Simulation summary

crystal & symmetry & theory & remark & highest zone-center phonon frequency [cm-1] \\
\hline
VWTiHf$_2$N$_5$ & Imm2, orthorhombic & MACE-MPA-0 (machine-learned potential) & without LO-TO splitting & 571 \\
Ba2BiTaO6 & Pmm2 & PBEsol & without LO-TO splitting & 775 \\
NaSrSbCl$_6$ & P312, trigonal & r2SCAN & without LO-TO splitting & 241 \\
Ba$_3$P$_2$O$_2$Se$_6$ & P$\bar{3}$m1, trigonal & MACE-MPA-0 (machine-learned potential) & without LO-TO splitting & 1005 \\
Lu$_4$Co$_2$Sn$_5$ & C2/m, monoclinic & PBEsol & without LO-TO splitting & 261 \\
CoNi$_7$ & Fm$\bar{3}$m, cubic & PBEsol & without LO-TO splitting & 311 \\
Mo2IrCo2Pt3 & Pmm2 & PBEsol & without LO-TO splitting & 247 \\
Y4AlAs5 & I4/m & PET-OMAD-S (machine-learned potential) & without LO-TO splitting & 212 \\